Simulation summary

DFT-HSE06 gives Mg4ZnSSe4 in P1 (-3% uniaxial strain along [001], other dimensions held) a calculated min. direct gap of 3.531 eV, a harmonic average of the effective mass of holes over crystal directions of 0.549 m0, an elastic strain energy of 6.443 meV/atom and a uniaxial normal stress (compression negative) of -2.677 GPa.

rVV10 gives Bi3 S4 in R-3m a V/N of 27 Å³/atom.